| Formula | Method | Surface grafting energy [eV per site] |
|---|---|---|
| ⅓ Cl + ⅓ F + ⅓ H on diamond (111) at +2.5% strain | GGA-PBEsol | 0.806 |